First-principles data

methyl-terminated OSG (SiCOH) with Me/Si ≈ 0.67 (Si$_{27}$C$_{18}$O$_{45}$H$_{54}$ cell), one Kr atom; r²SCAN+rVV10 (remark: not checked against measurements; the glass is a bond-switching model); E(host + gas) − E(host) − E(free gas) at the most stable site (median of 5 cells): -0.24 eV; energy of solution from the free gas into the most stable site, zero-point energy included (negative if bound, median of 5 simulation cells): -0.23 eV
amorphous Si$_{46}$N$_{32}$C$_{26}$H$_{28}$ (SiCN:H, [H] = 21 at.%), one CO2 molecule; r²SCAN+rVV10 (remark: not checked against measurements; the glass is a bond-switching model; for the intact gas, which may also react with the glass; in some cells counted from a lower form of the glass); E(host + gas) − E(host) − E(free gas) at the most stable site (median of 5 cells): -0.44 eV; energy of solution from the free gas into the most stable site, zero-point energy included (negative if bound, median of 5 simulation cells): -0.42 eV